We ran rev-vdW-DF2 on 1,2,4-triazole adsorbed on bare Cu(111) (coverage 1.14 per nm², intact) and found that its shortest N(adsorbate)-Cu(surface) bond length is 2.04 Å.